- wurtzite ZnO in P63mc, Os on Zn's site, charge +1, spin 3/2, about Cs symmetry, nucleus: Zn with 4 O at 1.92 to 2.07 Å, 2.96 Å from the atom with the most spin, mean of 2 alike: r2SCAN on HSE06 geometries (remark: the ground state is unsure) quadrupole coupling constant of ⁶⁷Zn 27.1 MHz, spin-up minus spin-down electron count in the atom's Voronoi cell 0.007 electrons
- wurtzite AlN in P6_3mc, complex formed by a zinc-on-aluminum substitution and a zinc-on-aluminum substitution, charge -1, spin 1/2, about Cs symmetry, nucleus: Zn with 4 N at 1.97 to 2.10 Å, part of the defect, 2.1 Å from the atom with the most spin: hybrid DFT (HSE06) quadrupole coupling constant of ⁶⁷Zn 32.9 MHz, asymmetry parameter η 0.31, spin-up minus spin-down electron count in the atom's Voronoi cell 0.043 electrons, PAW-sphere s spin population of the atom -0.008 electrons, p-orbital spin population in the atom's PAW sphere 0.018 electrons, integrated d spin density inside the atomic PAW sphere 0.037 electrons